r2SCAN gives the La-Mg-Ni-Ga compound La<sub>2</sub>Mg<sub>3</sub>Ni<sub>2</sub>Ga [Cm, No. 8] a mean net atomic charge of La from Bader analysis of 1.07 e, a mean net atomic charge of Ni from Bader analysis of -2.19 e and a mean net atomic charge of Ga from Bader analysis of -1.01 e.
HSE06 gives cupric selenate [P-1, No. 2] a calculated energy band gap of 4.07 eV.
r2SCAN gives the Y-Pt-Cu-Ga compound Y<sub>2</sub>Pt<sub>3</sub>CuGa<sub>4</sub> [P-4m2, No. 115] a plasma frequency of 4.80 eV, a square root of the mean-square Fermi velocity of 5.51 ×10⁵ m/s, an interconnect figure of merit ρλ of 12.5 ×10⁻¹⁶ Ω m², a lowest plasma frequency ω<sub>p</sub> of 2.79 eV, a ħω_p (max) of 5.53 eV and a figure of merit ρλ along the optimal transport axis of 9.53 ×10⁻¹⁶ Ω m².
r2SCAN+rVV10 shifted to the HSE06 gap gives RbAgH<sub>2</sub>Br<sub>4</sub> [I222, No. 23] a lowest photon energy with direct absorption coefficient α<sub>dir</sub> ≥ 1 μm⁻¹ of 4.62 eV, a calculated E<sub>onset</sub> − E<sub>g</sub> of 0.33 eV, a lowest photon energy with direct absorption coefficient α<sub>dir</sub> ≥ 10 μm⁻¹ of 5.41 eV, an α<sub>dir</sub>(589 nm) of 0.00 per μm and a limiting efficiency of a 0.5-micrometre-thick solar cell based on the direct absorption spectrum of 0.0 %.
r2SCAN gives Fe3InSnS2 [R-3m] an iron electric field gradient (V<sub>zz</sub>) of 7.10 ×10²¹ V/m², a η of the EFG at Fe of 0.42, an indium electric field gradient (V<sub>zz</sub>) of -26.6 ×10²¹ V/m², a η of the EFG at In of 0.00, an unsigned quadrupole coupling constant (QCC) of In of 497 MHz and a highest In NQR frequency of 82.8 MHz.
r2SCAN predicts that indium orthotantalate [Cmmm, No. 65] has an energy separation between the two highest valence bands of 0.43 eV.
r2SCAN gives NiZr3S6 [P-31c] a largest spin magnetic moment in an atom-centered sphere of 0.86 Bohr magnetons.
r2SCAN predicts that AuPb2 [I4/mcm] has a shortest Au–Au bond length of 2.87 Å and a minimum Au–Pb interatomic distance of 3.13 Å.